## WGe2 [I4/mmm]
DFT-LDA results
density of states within about 0.4 eV of the Fermi level: 0.282 states/eV per atom

## BaAgGa3 intermetallic [I4mm, tetragonal]
DFT (PBEsol) results
energy of formation: -0.40 eV/atom

## barium zirconium iron oxide (Ba2ZrFeO6) [Fm-3m, cubic], Rb substitutional on Ba (Rb_Ba), substituted fraction x = 1/6
DFT (PBEsol) results
density of states within about 0.4 eV of the Fermi level: 0.286 states/eV per atom
spin polarisation near the Fermi level: -94.99 %
net spin moment of the cell: 7 μB
largest spin moment on one atom: 1.820 μB

## Bi3SbS6(100) surface [Cmc21, orthorhombic], 10.9 Å slab
DFT (PBEsol) results
remark: doubtful: the cells may differ in a second way, such as a distortion that only some of them made, so their differences needn't come from the stated change
surface energy: 0.13 J/m2

## MnPdCo6 intermetallic [P-6m2, hexagonal]
r2SCAN meta-GGA results
volume: 11.8 Å³/atom

## Sc4STe5(100) surface [C2/m, monoclinic], 8.4 Å slab
MS-B86bl results
remark: doubtful: it includes the strain energy of another functional's geometry
surface energy: 0.15 J/m2

## Cu2NiAsS4 [I-42m, tetragonal], Co substitutional on Cu (Co_Cu), substituted fraction x = 1/8
HSE06 hybrid DFT results
density of states within about 0.4 eV of the Fermi level: 0.347 states/eV per atom

## PbGeSi7C [Pm]
PET-MAD-S 1.6 (machine-learned potential) results
shear modulus (Hill average): 50.23 GPa
Young's modulus (Hill average): 125.4 GPa
highest zone-centre vibration of the computed cell: 756.1 cm⁻¹
energy of mixing from Ge2Si7C and Pb2Si7C in the R3m structure: -2.334 meV/atom
Poisson's ratio (Hill average): 0.248
longitudinal speed of sound in a polycrystal: 6.092 km/s

## scandium lead bismuth oxide (ScPb2BiO6) [P21/c, monoclinic]
HSE06 hybrid DFT results
theoretical band gap: 2.67 eV

## cadmium mercury oxide (CdHg3O4) [Pm, monoclinic]
rev-vdW-DF2 results
volume: 15.8 Å³/atom

## YMnAu4, (110) film, about 8 Å thick, with Ag for the outermost Au
DFT (PBEsol) results
mean distance to the nearest neighbour: 2.780 Å
height between the outermost atoms: 5.302 Å
distance from a replaced site to the nearest atom of the rest of the film: 2.760 Å

## Sn2Ge3SSe4 [Cm], neutral Ge vacancy (site 1 of 3), 30-atom cell
DFT-LDA results
theoretical gap between filled and empty levels: 0.000 eV